{"formula": "orthorhombic TiPd martensite(100) surface", "case": "13.6 Å slab", "xc": "HSE12s", "DOS within ~0.2 eV of EF [states/eV per atom]": 0.801}